{"compound": "amorphous InGaZnO4", "system": "Ga atom (with a share of the trapped electrons; neighbours O at 1.88, 1.99, 2.09 and 2.11 Å; nearest metal Zn at 2.41 Å; 4.67 Å from the defect) at interstitial H (charge -1; as a hydroxyl; nearest metals Zn at 2.5 Å, Zn at 2.6 Å, In at 2.6 Å, In at 2.8 Å and Ga at 2.9 Å)", "method": "HSE06 on r2SCAN geometries", "remark": "such values missed their lab check; a learned potential made the glass; metals trap two of the electrons, and in HSE06 such forms are almost never as stable as charge +1; includes a lasting rearrangement of the glass", "C_Q(⁷¹Ga) [MHz]": -25.2, "quadrupole asymmetry parameter η": 0.20}
{"compound": "amorphous Ga2O3", "system": "Ga atom (bonded to 6 O; 3.31 Å from the defect) at an O vacancy holding one H (charge -1; as H on metal; the missing O was bonded to 3 Ga; nearest metals Ga at 1.1 Å, Ga at 1.6 Å, Ga at 2.5 Å, Ga at 3.1 Å and Ga at 3.4 Å)", "method": "LAK on r2SCAN geometries", "remark": "such values missed their lab check; a learned potential made the glass; metals trap two of the electrons, and in HSE06 such forms are almost never as stable as charge +1", "C_Q(⁷¹Ga) [MHz]": 8.5}